| crystal | space group | method | maximum polar-mode LO frequency ωLO [cm-1] |
|---|---|---|---|
| rubidium telluride (Rb₂Te₂) | Pbam, orthorhombic | r2SCAN and r2SCAN+rVV10 | 118 |
| BOS | P1 | r2SCAN and r2SCAN+rVV10 | 1358 |
| gallium tantalate | Pnc2, orthorhombic | DFT-r2SCAN | 827 |
| Sr2Cu(AsO4)2 | C2/m | r2SCAN and HSE06 | 924 |
| yttrium molybdenum oxide (Y₆MoO₁₂) | R3̄, rhombohedral | DFT-r2SCAN | 695 |
| barium vanadium sulfide (Ba₃VS₅) | Pnma, orthorhombic | r2SCAN+rVV10 and HSE06 | 504 |
| gold niobium telluride (Au₃NbTe₄) | P4̄3m, cubic | r2SCAN and r2SCAN+rVV10 | 226 |
| yttrium palladium oxide (Y₂Pd₂O₅) | P4₂/m, tetragonal | DFT-r2SCAN | 647 |
| alluaudite-type AgMn₃(H₂AsO₄)(AsO₄)₂ | - | r2SCAN+U and HSE06 | 2109 |
| chromium antimonate | Cmmm, orthorhombic | r2SCAN+U and HSE06 | 816 |
| CuMnSbO6 | P42nm | r2SCAN+U and HSE06 | 767 |
| Sr4HfO6 | R-3c | DFT-r2SCAN | 562 |
| gold fluoride (AuF₄) | Fdd2, orthorhombic | r2SCAN and HSE06 | 657 |
| ordered Mg₀.₅Cd₀.₅O | R3m, rhombohedral | DFT-r2SCAN | 651 |
| double perovskite La₂CoIrO₆ | - | PBEsol+U | 636 |
| Ba6SeS5 | C2/m | r2SCAN and r2SCAN+rVV10 | 250 |